AM05 run on NbMo2SiC4 [#156], P3m1 ordering, 30% unlike pairs (remark: doubtful: it includes the strain energy of another functional's geometry) finished: total energy with respect to the P3m1 configuration with 20% unlike-atom pairs = 17.40 meV atom⁻¹
SevenNet-0 (machine-learned potential) run on CoAuInSb [P2/m] (remark: without LO-TO splitting) finished: maximum zone-center phonon frequency (no LO-TO splitting) = 197 1/cm
BLYP run on Ti8Ni [#139] (remark: doubtful: it includes the strain energy of another functional's geometry) finished: formation enthalpy = -0.02 eV per atom
HSE run on Li2BaNb2O7 [#139], fixed Li2SrNb2O7 cell finished: calculated smallest valence-to-conduction band gap at the same k-point = 3.362 eV
RS-DDH run on FrKLaAgCl6 [F-43m] finished: calculated band gap = 6.15 eV
GGA-PBEsol run on Fe3Cu4 [#146], +4.5% (10-10) biaxial strain finished: volume per atom = 11.9 Å³ per atom
rVV10 run on GeSSe [#46], fixed SiSSe cell finished: electron effective mass m* = 0.48 m_0
DFT-LDA run on AgH4WNS4 [#82] finished: directionally averaged hole effective mass (harmonic mean) = 1.283 m_0
SCAN+rVV10 run on V4TiC5 [#166] finished: density of states within about 0.2 eV of the Fermi energy = 0.392 states/eV per atom
DFT-LDA run on sulfur (S) [#221] finished: density of states within about 0.2 eV of the Fermi energy = 0.441 states/eV per atom
PET-MAD-S 1.6 (machine-learned potential) run on Mg2Zn3SSe4 [R3m], +3% biaxial strain in the (10-10) plane finished: total energy per atom referenced to zero strain = 13.17 meV atom⁻¹, half-trace of the in-plane stress tensor (compression negative) = 2.921 GPa
r²SCAN run on Co4Ga [#87], -2.4% (001) biaxial strain finished: density of states within about 0.2 eV of the Fermi energy = 0.647 states/eV per atom, spin polarisation of the electronic states near the Fermi level = -53.45 %, largest local magnetic moment (spin contribution) = 1.755 Bohr magnetons